SevenNet-0+D3(BJ) (machine-learned potential) predicts that the (010) surface of LiInF4 [Pbcn] (5.9 Å film) has a surface energy of 0.52 J/m².
MACE-MPA-0 (machine-learned potential) predicts that the (001) face of alpha-cristobalite GeO2 [P4_12_12] (9.1 Å film) has a surface energy of 1.34 J/m².